With DFT-r2SCAN, we obtain for a (001)-oriented AcRh<sub>2</sub>Ge<sub>2</sub> surface (space group I4/mmm) a vacuum work function of 1.80 eV. Calculations on a (101)-oriented La<sub>5</sub>Tl<sub>3</sub> surface (space group I4/mcm) with DFT-PBE yield a vacuum work function of 3.15 eV. With DFT-PBE, we obtain for the (11-20) surface of NiAs-type PtSn (space group P63/mmc) a vacuum work function of 4.53 eV. With r²SCAN+rVV10, we obtain for a (111)-oriented fluorite-type VH<sub>2</sub> surface a vacuum work function of 4.53 eV. Calculations on a (130)-oriented Ca<sub>3</sub>La<sub>8</sub>N<sub>9</sub>H<sub>2</sub> surface (space group P-1) with r²SCAN+rVV10 yield a vacuum work function of 2.20 eV. Calculations on a (10-12)-oriented RaPdZn surface (space group P6<sub>3</sub>/mmc) with DFT-r2SCAN yield a vacuum work function of 2.65 eV. With DFT-r2SCAN, we obtain for the (001) surface of NaNi2As2 (space group C2/m) (no spin) a vacuum work function of 2.39 eV. With DFT-r2SCAN, we obtain for a (0001)-oriented PtAg<sub>2</sub> surface (space group P-3m1) a vacuum work function of 4.70 eV.